Calculated properties

Calculations on Sc6Rh5In in Immm with r2SCAN yield a resistivity times mean free path along worst axis of 20.1 ×10⁻¹⁶ Ω m².

With r2SCAN, we obtain for Pd3Cu in Imm2 a resistivity times mean free path along worst axis of 10.2 ×10⁻¹⁶ Ω m² and a spin polarisation of current of 11 %.

With r²SCAN+U, we obtain for triclinic Mn$_5$In$_3$O$_{12}$ in P1, no. 1 a resistivity times mean free path along worst axis of 227 ×10⁻¹⁶ Ω m² and a spin polarisation of current of 100 %.

With r²SCAN+rVV10, we obtain for hexagonal La$_3$RuBi in P6$_3$/mmc, no. 194 a resistivity times mean free path along worst axis of 25.8 ×10⁻¹⁶ Ω m².